DFT results

1. Al3Hf (I4/mmm), interstitial Hf, D022 structure: DFT (PBEsol) (remark: the same calculation in r2SCAN missed its lab check on diffusion in compounds; its lowest form is Hf on Al's site plus Al interstitial; a lower path may exist) in-plane migration energy E$_{m}$ (⊥ c) 1.57 eV, activation enthalpy of diffusion perpendicular to c, ΔH$_{f}$ + ΔH$_{m}$, at stoichiometry and 300 °C 3.62 eV, migration energy in the basal plane, referenced to the lowest-energy metastable state on the migration path 0.79 eV, migration barrier along c 2.65 eV, Q∥c (formation plus migration), stoichiometric crystal at 300 °C 4.70 eV, migration barrier along the c axis relative to the lowest metastable state on the path 2.55 eV
2. normal spinel MgAl$_{2}$O$_{4}$, Bi at the Mg position: r2SCAN with HSE06 band edges (remark: the carriers may be the host's own; a charge may not be stable) maximum stable charge state, q$_{max}$ 3 e
3. OH-terminated α-Al$_{2}$O$_{3}$(0001) with 15.3 bridging OH nm⁻², band of the antisymmetric C-H stretch of CH3 bonded to O (4 modes per cell) at the reacting site after the step O-H* + SiPh(OMe)3 → O-SiPh(OMe)2* + MeOH, 1.4 nm² cell: DFT (PBEsol) (remark: not checked against measurements; the product may have lower forms; rough, from few k-points) sum of the two in-plane components of the infrared intensity per cell 79 km/mol
4. Cu-doped ZnTe (F-43m, 6.25% of Zn sites substituted, 1.1×10²¹ cm⁻³), periodic array of neutral dopants, at the undoped r2SCAN+rVV10 lattice, no spin-orbit coupling: HSE06 on r2SCAN geometries (remark: not checked against measurements) carrier group velocity at the Fermi surface divided by that of the pristine host band, corrected for the array's zone folding 1, Bloch character of the unfolded band at the Fermi energy 76 %, relative Cu weight in the band's Fermi-surface states 11 %, percentage contribution of the replaced atom to the undoped band at the Fermi level 0.9 %
5. TiN (Fm$\bar{3}$m, no. 225), Ni substituting for Ti at the cation-centred (111) coherent twin boundary: DFT (r2SCAN) local magnetic moment on Ni in the bulk-like region away from the fault 1.45 μB
6. InGaZnO4 (P2/m), Hf on In's site next to W on In's site, with its cations ordered, on the In site with 6 O neighbours at a mean 2.19 Å and the In site with 6 O neighbours at a mean 2.19 Å, net spin 1 μB at charge +3 and 2 μB at charge +2, in a metastable form at charge +2: HISS (remark: the pair isn't bound at some charges; such values missed their lab check) structural relaxation energy of the q = +3 state from the atomic positions of the q = +2 state 1.10 eV, Huang–Rhys factor S for relaxation in charge state +3 from the geometry of charge state +2 24, effective vibrational energy ħΩ of the charge +3 state along the +3/+2 configuration coordinate 42 meV, structural relaxation energy of the q = +2 state from the atomic positions of the q = +3 state 1.13 eV, Huang–Rhys factor S for relaxation in charge state +2 from the geometry of charge state +3 25, effective vibrational energy ħΩ of the charge +2 state along the +3/+2 configuration coordinate 41 meV
7. Ti$_{5}$Si$_{3}$ (P6$_{3}$/mcm, no. 193), C bound to the Ti vacancy, the lowest of the inequivalent Ti sites, C next to 5 Ti: DFT (r2SCAN) (remark: rough, from a coarse k-mesh) relaxation volume 0.6 Å3
8. interstitial H in amorphous In-Hf-Zn oxide (In:Hf:Zn = 3:1:2), 145-atom sample no. 4, Fermi level at the conduction band minimum, against ½H2: hybrid DFT (HSE06) (remark: a learned potential made the glass; the activation energy is too high, to judge by measurements on In-Ga-Zn oxides) E$_{f}$ + E$_{m}$ (lowest formation energy, long-range migration barrier), q = +1 0.48 eV
9. a free-standing (-111) film of 6 cation layers cut from monoclinic (P21/c) HfO2, with 2 H2O taken up on each face, doped with 2 La for Hf and 1 O vacancy per 44 Å² cell, dopants in the middle layers: r2SCAN on r2SCAN+rVV10 geometries (remark: not checked against measurements) La dopant formation energy with hexagonal La$_{2}$O$_{3}$ as source and monoclinic HfO$_{2}$ as sink 1.093 eV per La
10. pristine (101) facet of anatase TiO$_{2}$, Mo atom (bonded to 6 C) of intact adsorbed Mo(CO)6, coverage 0.86 per nm²: PBEsol ΔSCF on r2SCAN+rVV10 geometries (remark: its lab check passed, but had no case like this; its calibration, in a metal, may not carry over; less sure for a transition metal in a compound) Mo 3d5/2 binding energy (referenced to the vacuum level of the adsorbate-free surface, calibrated to one measured line) 234.47 eV
11. HfZrO4 (Pc), Sc on Hf's site next to Ti on Hf's site, polar orthorhombic phase, Hf and Zr in alternate (001) planes, charge 0, spin 1/2, about C1 symmetry, nucleus: Ti with 7 O at 1.86 to 2.34 Å, part of the defect, 2.16 Å from the atom with the most spin: r2SCAN on HSE06 geometries (remark: a lower, rearranged state exists) Voronoi spin population of the atom -0.030 electrons
12. Ge(100)-(2×1), with one H on each dimer atom, reaction Ge-H* + ZrCp(NMe2)3 → Ge-NMe2* + ZrH(C5H5)(NMe2)2 (ligand's swap with surface hydrogen), 1.28 nm² cell: RPBE//r2SCAN+rVV10 (remark: not checked against measurements; a lower path may exist) activation energy from the adsorbed state 1.84 eV, saddle-point energy relative to the separated reactants 2.40 eV, reverse activation energy from the adsorbed products 0.14 eV, effective energy barrier including the desorption step (largest climb from any state to any later state) 2.40 eV